Computed values

| Compound | Symmetry | Method | Bulk modulus [GPa] |
|---|---|---|---|
| Ba5Ga | P4/mmm | DFT (r2SCAN) | 11 |